Calculated properties

gaseous Sn(vinyl)2, name: divinyltin; G0W0@ωB97X-D3(BJ)//ωB97X-D3(BJ) (remark: not checked against measurements); binding energy of occupied level 2 (counted from the highest, with levels of like energy grouped) 10.0 eV; binding energy of occupied level 3 (counted from the highest, with levels of like energy grouped) 10.4 eV; binding energy of occupied level 4 (counted from the highest, with levels of like energy grouped) 13.2 eV; binding energy of occupied level 5 (counted from the highest, with levels of like energy grouped) 13.6 eV; binding energy of occupied level 6 (counted from the highest, with levels of like energy grouped) 14.7 eV; binding energy of occupied level 7 (counted from the highest, with levels of like energy grouped) 15.6 eV
gaseous SnI2, name: tin diiodide; G0W0@ωB97X-D3(BJ)//ωB97X-D3(BJ) (remark: not checked against measurements); binding energy of occupied level 2 (counted from the highest, with levels of like energy grouped) 9.4 eV; binding energy of occupied level 3 (counted from the highest, with levels of like energy grouped) 9.7 eV; binding energy of occupied level 4 (counted from the highest, with levels of like energy grouped) 10.3 eV; binding energy of occupied level 5 (counted from the highest, with levels of like energy grouped) 10.6 eV; binding energy of occupied level 6 (counted from the highest, with levels of like energy grouped) 11.2 eV; binding energy of occupied level 7 (counted from the highest, with levels of like energy grouped) 15.1 eV
gaseous InF3(CO), name: carbonyltrifluoroindium; G0W0@ωB97X-D3(BJ)//ωB97X-D3(BJ) (remark: not checked against measurements); binding energy of occupied level 2 (counted from the highest, with levels of like energy grouped) 14.1 eV; binding energy of occupied level 3 (counted from the highest, with levels of like energy grouped) 14.8 eV; binding energy of occupied level 4 (counted from the highest, with levels of like energy grouped) 15.7 eV; binding energy of occupied level 5 (counted from the highest, with levels of like energy grouped) 17.7 eV; binding energy of occupied level 6 (counted from the highest, with levels of like energy grouped) 18.9 eV; binding energy of occupied level 7 (counted from the highest, with levels of like energy grouped) 21.7 eV
gaseous AlH2(SH), name: dihydrido(sulfanyl)aluminium; G0W0@ωB97X-D3(BJ)//ωB97X-D3(BJ) (remark: not checked against measurements); binding energy of occupied level 2 (counted from the highest, with levels of like energy grouped) 11.3 eV; binding energy of occupied level 3 (counted from the highest, with levels of like energy grouped) 11.7 eV; binding energy of occupied level 4 (counted from the highest, with levels of like energy grouped) 14.0 eV; binding energy of occupied level 5 (counted from the highest, with levels of like energy grouped) 15.1 eV; binding energy of occupied level 6 (counted from the highest, with levels of like energy grouped) 22.5 eV